Calculations on MoTlF6 in Fm-3m with WC yield a magnetic moment of 0.1 μB/atom. With PBEsol+SOC, we obtain for MnMg3O4 in Pmmm a magnetic moment of 0.0 μB/atom. With DFT-PBEsol, we obtain for U2SbN2 in P-3m1 a magnetic moment of 0.6 μB/atom. With r²SCAN+rVV10, we obtain for Ta2Re2S3Te5 in P3m1 (remark: doubtful) a magnetic moment of 0.2 μB/atom. With rMS-RPBEl, we obtain for CuCoAl in P-62m a magnetic moment of 0.3 μB/atom. Calculations on TiCoCu4 in F-43m (on the lattice of ZrCoCu4) with DFT-r2SCAN (remark: doubtful) yield a magnetic moment of 0.1 μB/atom. With DFT-PBEsol, we obtain for IrMo2O6 in P-3m1 (under 10 GPa) (remark: not the ground state) a magnetic moment of 0.4 μB/atom. With DFT-r2SCAN, we obtain for Ir6RhMn in Fmmm a magnetic moment of 0.4 μB/atom. With HLE17, we obtain for RuAgF6 in R-3 (+2.4% uniaxial strain along [0001]) a magnetic moment of 0.4 μB/atom. With AM05, we obtain for Rh3Mn2Sb in P-3m1 a magnetic moment of 1.5 μB/atom. Calculations on NiFe2W in P4/mmm with DFT-r2SCAN yield a magnetic moment of 0.5 μB/atom. Calculations on Ni6PdIr2Pt3 in Pmm2 with GAM yield a magnetic moment of 0.6 μB/atom. With TM, we obtain for VGa4 in Im-3m a magnetic moment of 0.1 μB/atom. Calculations on PtSnVSe6 in Cm (AFM, alternating (010) planes) with HSE12 yield a magnetic moment of 0.0 μB/atom. With r²SCAN+rVV10, we obtain for MnTaSe5 in P21/m (-0.75% uniaxial strain parallel to [010]) (remark: not the ground state) a magnetic moment of 0.5 μB/atom. With MS1, we obtain for InNiPd2 in P4/mmm a magnetic moment of 0.2 μB/atom. With DFT-PBEsol, we obtain for Ir2Pd3PtFe2 in Pmmm a magnetic moment of 1.0 μB/atom. With DFT-PBEsol, we obtain for Fe5In in P-3m1 a magnetic moment of 1.9 μB/atom. With PBEsol+SOC, we obtain for MnNa3O4 in I-42m a magnetic moment of 0.2 μB/atom. Calculations on PuNTe in P4/nmm (+3% equibiaxial strain in (001), other strain components zero) with HSE12 yield a magnetic moment of 1.1 μB/atom. Calculations on Cu4Sc3 in I4/mmm with rev-vdW-DF2 yield a magnetic moment of 0.1 μB/atom. Calculations on MnCa2I6 in P-31m (under 1 GPa) with CAM-B3LYP yield a magnetic moment of 0.6 μB/atom. With DFT-PBEsol, we obtain for Ga2CuIr2FeTi2 in P-4m2 (P-4m2-type order, 67% pairs of dissimilar atoms) a magnetic moment of 0.1 μB/atom. With HISS, we obtain for CuAu-I-type MnPt (+1.5% uniaxial strain parallel to [100]) a magnetic moment of 0.0 μB/atom.